Calculated properties

Crystal, Symmetry, System, Theory, (S²σ/τ)_max at T = 300 K subject to abs(S) ≥ 100 μV/K [×10¹⁰ W/(m K² s)], (S²σ/τ)_max at T = 600 K subject to abs(S) ≥ 100 μV/K [×10¹⁰ W/(m K² s)]
CuSrTeF, P4/nmm, hole carriers, r²SCAN with spin–orbit coupling, 5.6, 19